First-principles data

## indium gallium zinc oxide in P2/m, pair made of a Zn-site vacancy and Ga on the Zn site, cations ordered, energetically most favourable configuration at each charge
HSE06 results
remark: not checked against measurements
ΔE_form at ε_vol = -1.5% (hydrostatic), q = -1, EF at VBM: -64 meV
ΔE_form at ε_vol = +1.5% (hydrostatic), q = -1, EF at VBM: 44 meV
E_form(ε_biax = -2%) − E_form(ε_biax = 0), (001) plane, q = -1, EF = EV: 56 meV
E_form(ε_biax = +2%) − E_form(ε_biax = 0), (001) plane, q = -1, EF = EV: -105 meV
change in defect formation energy at -1% strain under uniaxial stress along [100], charge state -1, Fermi level at the VBM: 6 meV
change in defect formation energy at +1% strain under uniaxial stress along [100], charge state -1, Fermi level at the VBM: -9 meV

## α-aluminium oxide, substitutional Mo impurity at the Al site, energetically preferred configuration in each charge state
HSE06 results
remark: the supercell may bias an open shell's anisotropy; not checked against measurements
ΔE_form at ε_vol = -1.5% (hydrostatic), q = -1, EF at VBM: 266 meV
ΔE_form at ε_vol = +1.5% (hydrostatic), q = -1, EF at VBM: -258 meV
E_form(ε_biax = -2%) − E_form(ε_biax = 0), (001) plane, q = -1, EF = EV: 553 meV
E_form(ε_biax = +2%) − E_form(ε_biax = 0), (001) plane, q = -1, EF = EV: -824 meV
change in defect formation energy at -1% strain under uniaxial stress along [100], charge state -1, Fermi level at the VBM: 76 meV
change in defect formation energy at +1% strain under uniaxial stress along [100], charge state -1, Fermi level at the VBM: -145 meV

## sinoite (disilicon dinitride oxide), N on the O site, energetically preferred configuration in each charge state
HSE06 results
remark: the supercell may bias an open shell's anisotropy; not checked against measurements
ΔE_form at ε_vol = -1.5% (hydrostatic), q = +1, EF at VBM: 22 meV
ΔE_form at ε_vol = +1.5% (hydrostatic), q = +1, EF at VBM: -33 meV
E_form(ε_biax = -2%) − E_form(ε_biax = 0), (001) plane, q = +1, EF = EV: 11 meV
E_form(ε_biax = +2%) − E_form(ε_biax = 0), (001) plane, q = +1, EF = EV: -107 meV
change in defect formation energy at -1% strain under uniaxial stress along [100], charge state +1, Fermi level at the VBM: -14 meV
change in defect formation energy at +1% strain under uniaxial stress along [100], charge state +1, Fermi level at the VBM: 10 meV

## alpha-Ti in P63/mmc, Co on Ti's site
PBEsol results
remark: this method missed its lab check
hydrostatic strain-induced shift in formation energy at ΔV/V = -1.5%: -93 meV
hydrostatic strain-induced shift in formation energy at ΔV/V = +1.5%: 88 meV
strain-induced change in formation energy, (001) biaxial strain of -2%: -132 meV
strain-induced shift in formation energy, uniaxial stress along [100], ε = -1%: -21 meV
strain-induced shift in formation energy, uniaxial stress along [100], ε = +1%: 7 meV

## aluminium nitride, substitutional Os impurity at the Al site, energetically preferred configuration in each charge state
HSE06 results
remark: not checked against measurements
formation energy relative to the unstrained crystal at -1.5% hydrostatic volume strain, defect charge 0: 88 meV
formation energy relative to the unstrained crystal at +1.5% hydrostatic volume strain, defect charge 0: -85 meV
change in defect formation energy at -2% biaxial strain in the (001) plane for charge state 0: 401 meV
change in defect formation energy at +2% biaxial strain in the (001) plane for charge state 0: -378 meV
change in defect formation energy at -1% strain under uniaxial stress along [100] for charge state 0, most favorable orientation: 30 meV
change in defect formation energy at +1% strain under uniaxial stress along [100] for charge state 0, most favorable orientation: -94 meV

## HfO2 in Pca21, C on O's site next to a vacancy of O, in its lowest form at each charge
HSE06 results
remark: not checked against measurements
ΔE_form at ε_vol = -1.5% (hydrostatic), q = -4, EF at VBM: 232 meV
ΔE_form at ε_vol = +1.5% (hydrostatic), q = -4, EF at VBM: -223 meV
E_form(ε_biax = -2%) − E_form(ε_biax = 0), (001) plane, q = -4, EF = EV: 82 meV
E_form(ε_biax = +2%) − E_form(ε_biax = 0), (001) plane, q = -4, EF = EV: -280 meV
change in defect formation energy at -1% strain under uniaxial stress along [100], charge state -4, Fermi level at the VBM: -107 meV
change in defect formation energy at +1% strain under uniaxial stress along [100], charge state -4, Fermi level at the VBM: 83 meV

## 4H-carborundum in P6₃mc, substitutional S impurity at the C site, energetically preferred configuration in each charge state
HSE06 results
remark: not checked against measurements
formation energy relative to the unstrained crystal at -1.5% hydrostatic volume strain, defect charge 0: 243 meV
formation energy relative to the unstrained crystal at +1.5% hydrostatic volume strain, defect charge 0: -239 meV
change in defect formation energy at -2% biaxial strain in the (001) plane for charge state 0: 604 meV
change in defect formation energy at +2% biaxial strain in the (001) plane for charge state 0: -650 meV
change in defect formation energy at -1% strain under uniaxial stress along [100] for charge state 0, most favorable orientation: 92 meV
change in defect formation energy at +1% strain under uniaxial stress along [100] for charge state 0, most favorable orientation: -146 meV

## zinc-blende GaP in F-43m, interstitial Ga, in its lowest form at each charge
HSE06 results
remark: not checked against measurements
ΔE_form at ε_vol = -1.5% (hydrostatic), q = +2, EF at VBM: 186 meV
ΔE_form at ε_vol = +1.5% (hydrostatic), q = +2, EF at VBM: -180 meV
E_form(ε_biax = -2%) − E_form(ε_biax = 0), (001) plane, q = +2, EF = EV: 440 meV
E_form(ε_biax = +2%) − E_form(ε_biax = 0), (001) plane, q = +2, EF = EV: -7 meV
change in defect formation energy at -1% strain under uniaxial stress along [110], charge state +2, Fermi level at the VBM: 187 meV
change in defect formation energy at +1% strain under uniaxial stress along [110], charge state +2, Fermi level at the VBM: -2 meV